Crystal, Space group, Case, Theory, Density of states N(E) averaged over approximately E_F ± 0.4 eV [states/eV per atom]
TaIr, Pmma, "Nb substituting for Ta (site 2 of 2), 16.7% Nb", DFT-r2SCAN, 0.732